{"formula": "Ag5S6Sb", "sg": "C2/m, no. 12", "xc": "r2SCAN meta-GGA", "real relative permittivity (n² − k²) at 633 nm": 1.8, "imaginary part of the dielectric function at 633 nm": 3.8}
{"formula": "Er2Mn3Si5", "sg": "P4/mnc, no. 128", "xc": "r2SCAN meta-GGA", "real relative permittivity (n² − k²) at 633 nm": 7.5, "imaginary part of the dielectric function at 633 nm": 20}
{"formula": "CaGa3Th", "sg": "Cmcm, no. 63", "xc": "r2SCAN meta-GGA", "real relative permittivity (n² − k²) at 633 nm": 3.9, "imaginary part of the dielectric function at 633 nm": 21}
{"formula": "CuFe2Pt", "sg": "I4/mmm, no. 139", "xc": "r2SCAN meta-GGA", "real relative permittivity (n² − k²) at 633 nm": -9.2, "imaginary part of the dielectric function at 633 nm": 21}